Compound	Space group	System	Functional	Remark	Result	lab value
LaAlPAs	P3m1	-	DFT (LDA)	doubtful: the gap is so narrow that the bands may be crossed or inverted	computed band-gap energy 0.03 eV	-
Hf₂N₂O	Cmcm	constrained to the Ti₂N₂O lattice	optB86b-vdW	-	direction-averaged hole mass m_h (harmonic mean) 0.473 mₑ	-
Li₅Sn₇	I4mm	constrained to the Ir₅Sn₇ lattice	vdW-DF	-	N(E) within ~0.4 eV of E_F 0.392 states/eV per atom	-
Nb₂VN₃	P6̄m2	under biaxial strain of +1.2% in the (0001) plane	CHGNet 0.3.0 (machine-learned potential)	-	atomic volume 10.5 Å³/atom	-
NiIrSi₂	P2₁	external pressure of 12 GPa	CHGNet 0.3.0 (machine-learned potential)	doubtful: it relaxed to a cell whose proportions differ from the given one's by over 8%	atomic volume 12.0 Å³/atom	-
Ge₃Si	P3m1	-	Tersoff (force field)	-	lowest q = 0 optical phonon frequency ν_opt (minus sign if imaginary) 80.04 1/cm	-
Ag₃VIrO₅	P1	-	PBE+U	-	highest spin magnetic moment among all atomic sites 1.900 μB	-
Pb3STe2	I4/mmm	I4/mmm order	r²SCAN+rVV10	-	computed band-gap energy 0.41 eV	-
Ga₄PAs₃	P3m1	-	DFT-PBEsol	-	electron band mass 0.09 mₑ	GaP0.25As0.75 (alloy, F-43m): electron mass = 0.15 m_e (5.7e+18 carriers per cm³, 300 K, n-type, reflectivity and Faraday rotation)
anatase titania	-	under biaxial strain of -0.5% in the (110) plane	GFN1-xTB (tight binding)	doubtful	electron band mass 1.03 mₑ	unstrained TiO2 (anatase, I41/amd): electron mass = 1 m_e (single crystal)
CuAuO₂	R3̄m	external pressure of 8 GPa	DFT-PBE	-	mean carrier speed at the Fermi energy 2.875 10⁵ m/s; spin polarisation in the vicinity of the Fermi level 9.30 %; highest spin magnetic moment among all atomic sites 0.570 μB	-
MgZn₃O₄	P3m1	under biaxial strain of -1% in the (0001) plane	DFT-PBE	-	lowest q = 0 optical phonon frequency ν_opt (minus sign if imaginary) 74.31 1/cm	-
Si3As3N	P63/m	-1.5% biaxial strain in the (0001) plane	DFT-r2SCAN	-	strain energy per atom 3.871 meV/atom; mean in-plane stress σ_∥ (positive = tensile) -1.992 GPa	-
Li₂SbTaO₆	R3	-	DFT-PBEsol	doubtful: it includes the strain energy of another functional's geometry	formation energy from the elements -2.18 eV per atom	-
half-Heusler YNiBi	F-43m	-	DFT-r2SCAN	-	modulus of rigidity (Hill average) 54.64 GPa; Young's modulus (Voigt–Reuss–Hill average) 135.7 GPa; second-order elastic constant C11 181.6 GPa; second-order elastic constant C12 40.75 GPa; second-order elastic constant C44 46.07 GPa	-
Hg₂ClI	I4mm	-	rev-vdW-DF2	-	atomic volume 32.0 Å³/atom	-